Calculated properties

At the MS0 level, RaLi₂GeTe₂Se₂ (No. 42) shows a hole effective mass (harmonic mean over directions) of 0.808 m₀.

At the GGA-PBEsol level, ZrCu₄S₄ (No. 121) shows a hole effective mass (harmonic mean over directions) of 1.577 m₀, a shear modulus (VRH average) of 36.77 GPa, a Young's modulus (Voigt–Reuss–Hill average) of 96.73 GPa, a c11 of 140.4 GPa and a c12 of 56.09 GPa.

At the r²SCAN+rVV10 level, Ga₂BN₂P (No. 44) shows a hole effective mass (harmonic mean over directions) of 0.350 m₀.

At the r²SCAN+D3(BJ) level, Ti3Br2Cl4 (P1) (remark: doubtful) shows a hole effective mass (harmonic mean over directions) of 1.009 m₀.

At the GGA-PBEsol level, FeMgCs₂H₆ (No. 164) (remark: doubtful) shows a hole effective mass (harmonic mean over directions) of 9.150 m₀.

At the SCAN level, Ga₃AlPAs₂Sb (No. 1) shows a hole effective mass (harmonic mean over directions) of 0.147 m₀.

According to r²SCAN+rVV10, MoTe2 (P-6m2) has a hole effective mass (harmonic mean over directions) of 1.770 m₀.

At the GGA-PBEsol level, Cs2AlGaC4O12 (P-1) (remark: doubtful: it relaxed to a cell whose proportions differ from the given one's by over 8%) shows a hole effective mass (harmonic mean over directions) of 4.815 m₀ and a mixing enthalpy with respect to R3̄ CsAlC₂O₆ and R3̄ CsGaC₂O₆ of 0.864 meV/atom.

At the r²SCAN level, ZnHgMg₂Te₄ (No. 156) shows a hole effective mass (harmonic mean over directions) of 0.255 m₀.

According to TM, a 2D form of RhBiBr₆ (No. 5) (2-layer) (remark: doubtful) has a hole effective mass (harmonic mean over directions) of 4.132 m₀.

At the GGA-PBEsol level, Sn₂Ca₂Ba₂As₃P (No. 8) shows a hole effective mass (harmonic mean over directions) of 0.311 m₀ and a mixing enthalpy with respect to Cmc21 BaCaSnAs₂ and Cmc21 BaCaSnP₂ of 6.751 meV/atom.

At the r²SCAN+rVV10 level, CdAg₂SiS₂Se₂ (No. 42) shows a hole effective mass (harmonic mean over directions) of 0.698 m₀.

According to GGA-PBEsol, Pb₂GeO₄ (No. 26) (remark: doubtful) has a hole effective mass (harmonic mean over directions) of 0.967 m₀.

According to WC, NbZrNO₃ (No. 4) has a hole effective mass (harmonic mean over directions) of 1.609 m₀.

According to GLLB-SC, BaPb4Te2S3 (Imm2) has a hole effective mass (harmonic mean over directions) of 0.203 m₀.

At the TASK level, AgCuBeCl₄ (No. 82) (remark: doubtful) shows a hole effective mass (harmonic mean over directions) of 3.688 m₀.

At the LDA level, Ac4O4BrCl3 (I4mm) (remark: doubtful) shows a hole effective mass (harmonic mean over directions) of 0.910 m₀.

According to GGA-PBEsol, Zn₂CdMg₂Se₅ (No. 44) has a hole effective mass (harmonic mean over directions) of 0.527 m₀, a shear modulus (VRH average) of 19.19 GPa, a Young's modulus (Voigt–Reuss–Hill average) of 51.52 GPa, a ν (Hill average) of 0.343 and a speed of sound (longitudinal, polycrystalline) of 4.186 km s⁻¹.

At the r²SCAN level, Ba₃AsPO₂Se₆ (No. 156) (remark: doubtful) shows a hole effective mass (harmonic mean over directions) of 0.678 m₀.

According to LDA, HgCd₂SnS₄ (No. 82) has a hole effective mass (harmonic mean over directions) of 0.829 m₀.

At the LDA level, Y₈Si₃Ge₅O₂₈ (No. 1) (remark: doubtful) shows a hole effective mass (harmonic mean over directions) of 4.943 m₀.

At the r²SCAN level, SrPbHf2O6 (Cm) shows a hole effective mass (harmonic mean over directions) of 1.685 m₀ and a mixing enthalpy with respect to Ima2 PbHfO₃ and Ima2 SrHfO₃ of 6.249 meV/atom.

According to GLLB-SC, CdZnMgSe₂Te (No. 36) has a hole effective mass (harmonic mean over directions) of 0.365 m₀.

According to r²SCAN+D3(BJ)-ATM, YSeF (No. 129) has a hole effective mass (harmonic mean over directions) of 0.454 m₀.

At the r²SCAN level, Sn₂PbS₂Se (No. 36) shows a hole effective mass (harmonic mean over directions) of 0.387 m₀.

According to rev-vdW-DF2, Ga₂RaBr₆ (No. 146) has a hole effective mass (harmonic mean over directions) of 2.369 m₀.

At the v2-sregTM level, HgBeS₂ (No. 31) shows a hole effective mass (harmonic mean over directions) of 0.944 m₀.

According to GGA-PBEsol, ZnCdMg₂Te₄ (No. 160) has a hole effective mass (harmonic mean over directions) of 0.274 m₀, a shear modulus (VRH average) of 14.06 GPa, a Young's modulus (Voigt–Reuss–Hill average) of 37.75 GPa, a c11 of 61.71 GPa and a c12 of 29.42 GPa.

At the GGA-PBEsol level, Sc₄In₃TlO₈ (No. 6) (remark: doubtful) shows a hole effective mass (harmonic mean over directions) of 0.861 m₀.

According to LDA, SiSe (No. 36) has a hole effective mass (harmonic mean over directions) of 1.132 m₀.

At the r²SCAN level, Ag₂Y₂Te₃Se (No. 164) shows a hole effective mass (harmonic mean over directions) of 0.259 m₀ and a mixing enthalpy with respect to P3̄m1 YAgSe₂ and P3̄m1 YAgTe₂ of 10.98 meV/atom.

At the TASK level, Cd₆SrRa₂As₆ (No. 162) shows a hole effective mass (harmonic mean over directions) of 0.181 m₀.